DFT results

TiIrCu4 in F-43m (+2.4% biaxial strain in the (001) plane, other dimensions held) was studied in r2SCAN, where its ⟨dNN⟩ equals 2.520 Å, its minimum first-shell coordination distance d_min of Cu equals 2.388 Å and its d_max from Cu to its first coordination shell equals 2.422 Å.
Within vdW-DF2, Nb2V2C3N in R-3m is found to have a volume of 10.7 Å3/atom.
Within r2SCAN, NaNbWO6 in P-42_1m (+1% biaxial strain in the (001) plane, other dimensions held) (remark: doubtful) is found to have a CBM effective mass of 0.90 m_e.
PtAs in P6_3/mmc was studied in AM05 (remark: without LO-TO splitting), where its highest Γ-point phonon frequency equals 195 1/cm.
Ta2SnTe4 in Imm2 was studied in r2SCAN, where its DOS near EF (about ±0.2 eV) equals 0.332 states/eV per atom.
Nb4C3P in R-3m was studied in WC (remark: doubtful: it includes the strain energy of another functional's geometry), where its formation energy per atom equals -0.69 eV/atom.
Fe3PtNi12 in P4/mmm was studied in PET-OMat-S (machine-learned potential), where its B0 equals 182 GPa.
MgRu4Ga3 in R-3m (on the lattice of MgCo4Ga3) was studied in r2SCAN, where its DOS near EF (about ±0.2 eV) equals 0.781 states/eV per atom.
Within SG4, Zr2NbSi2 in P4/mbm (-2.4% uniaxial strain along [110]) is found to have a DOS near EF (about ±0.2 eV) of 0.410 states/eV per atom, a strain energy Es of 9.064 meV atom⁻¹ and a σ (uniaxial, tension positive) of -6.795 GPa.
Within PBEsol, Ni12AlSi3 in P4/mmm (+3% uniaxial strain along [001]) is found to have a computed VBM–CBM gap of 0.00 eV.
Sn4C2TeSe in P-6m2 (at 9 GPa) was studied in r2SCAN, where its volume equals 18.6 Å3/atom.
Within GW (G0W0 from r2SCAN), a sheet of WMoS3Se (+1% uniaxial strain in its plane, at right angles to a shortest lattice vector) is found to have a computed VBM–CBM gap of 2.57 eV.